{"formula": "amorphous B-N-H-Si (25 at.% N, 23 at.% H and 23 at.% Si, balance B, 1.845 g/cc)", "xc": "r²SCAN+rVV10", "remark": "a learned potential made the glass", "Young modulus [GPa]": 81.8, "avg. bond length [Å]": 1.768, "energy of formation [eV atom⁻¹]": -0.411, "hydrostatic pressure [GPa]": 0.77}
{"formula": "amorphous Si-C-H-N (28 at.% C, 9 at.% H and 9 at.% N, balance Si, 2.366 g/cc)", "xc": "r²SCAN+rVV10", "remark": "a learned potential made the glass", "Young modulus [GPa]": 161, "avg. bond length [Å]": 1.989, "energy of formation [eV atom⁻¹]": 0.0239, "hydrostatic pressure [GPa]": -5.5}
{"formula": "amorphous C-H (8 at.% H, balance C, 2.724 g/cc)", "xc": "r²SCAN+rVV10", "remark": "a learned potential made the glass", "Young modulus [GPa]": 493, "average atomic coordination": 3.46, "avg. bond length [Å]": 1.503, "energy of formation [eV atom⁻¹]": 0.546, "hydrostatic pressure [GPa]": 5.7}
{"formula": "amorphous Si0.93O0.07 (2.470 g/cc)", "xc": "r²SCAN+rVV10", "remark": "a learned potential made the glass", "Young modulus [GPa]": 120, "avg. bond length [Å]": 2.284, "energy of formation [eV atom⁻¹]": -0.0238, "hydrostatic pressure [GPa]": 3.8}
{"formula": "amorphous Si47N43O10 at 2.589 g/cm³", "xc": "r²SCAN+rVV10", "remark": "a learned potential made the glass", "Young modulus [GPa]": 179, "avg. bond length [Å]": 1.807, "energy of formation [eV atom⁻¹]": -1.15, "hydrostatic pressure [GPa]": -4.8}
{"formula": "amorphous Si–C (8 at.% Si and 92 at.% C, 3.323 g/cc)", "xc": "r²SCAN+rVV10", "remark": "a learned potential made the glass", "Young modulus [GPa]": 712, "average atomic coordination": 3.94, "avg. bond length [Å]": 1.599, "energy of formation [eV atom⁻¹]": 0.598, "hydrostatic pressure [GPa]": 12}
{"formula": "amorphous Si-H-C (7 at.% H and 5 at.% C, balance Si, 2.274 g/cc)", "xc": "r²SCAN+rVV10", "remark": "a learned potential made the glass", "Young modulus [GPa]": 112, "average atomic coordination": 3.95, "avg. bond length [Å]": 2.320, "energy of formation [eV atom⁻¹]": 0.271, "hydrostatic pressure [GPa]": -0.15}
{"formula": "amorphous Si70N30 at 2.659 g/cm³", "xc": "r²SCAN+rVV10", "remark": "a learned potential made the glass", "Young modulus [GPa]": 164, "average atomic coordination": 3.71, "avg. bond length [Å]": 2.065, "energy of formation [eV atom⁻¹]": -0.374, "hydrostatic pressure [GPa]": -0.12}
{"formula": "amorphous Si-H-N (37 at.% H and 8 at.% N, balance Si, 1.890 g/cc)", "xc": "r²SCAN+rVV10", "remark": "a learned potential made the glass", "Young modulus [GPa]": 59.1, "avg. bond length [Å]": 2.237, "energy of formation [eV atom⁻¹]": 0.0350, "hydrostatic pressure [GPa]": 0.52}
{"formula": "amorphous Si–C (28 at.% Si and 72 at.% C, 2.486 g/cc)", "xc": "r²SCAN+rVV10", "remark": "a learned potential made the glass", "Young modulus [GPa]": 209, "average atomic coordination": 3.46, "avg. bond length [Å]": 1.731, "energy of formation [eV atom⁻¹]": 0.487, "hydrostatic pressure [GPa]": 0.084}
{"formula": "amorphous Si–C (89 at.% Si and 11 at.% C, 2.395 g/cc)", "xc": "r²SCAN+rVV10", "remark": "a learned potential made the glass", "Young modulus [GPa]": 129, "avg. bond length [Å]": 2.272, "energy of formation [eV atom⁻¹]": 0.279, "hydrostatic pressure [GPa]": -1.5}
{"formula": "amorphous Si–C (73 at.% Si and 27 at.% C, 2.150 g/cc)", "xc": "r²SCAN+rVV10", "remark": "a learned potential made the glass", "Young modulus [GPa]": 112, "avg. bond length [Å]": 2.145, "energy of formation [eV atom⁻¹]": 0.346, "hydrostatic pressure [GPa]": -5.5}
{"formula": "amorphous C95H5 at 3.084 g/cm³", "xc": "r²SCAN+rVV10", "remark": "a learned potential made the glass", "Young modulus [GPa]": 711, "average atomic coordination": 3.69, "avg. bond length [Å]": 1.520, "energy of formation [eV atom⁻¹]": 0.553, "hydrostatic pressure [GPa]": 12}
{"formula": "amorphous Ge12Te88", "xc": "r²SCAN+rVV10", "remark": "a learned potential made the glass", "Young modulus [GPa]": 19.3, "energy of formation [eV atom⁻¹]": 0.101}
{"formula": "amorphous C-H-B (23 at.% H and 18 at.% B, balance C, 2.281 g/cc)", "xc": "r²SCAN+rVV10", "remark": "a learned potential made the glass", "Young modulus [GPa]": 280, "average atomic coordination": 3.67, "avg. bond length [Å]": 1.546, "energy of formation [eV atom⁻¹]": 0.323, "hydrostatic pressure [GPa]": 6.9}
{"formula": "amorphous Sb7Se93", "xc": "r²SCAN+rVV10", "remark": "a learned potential made the glass", "Young modulus [GPa]": 11.9, "average atomic coordination": 2.09, "energy of formation [eV atom⁻¹]": 0.0575}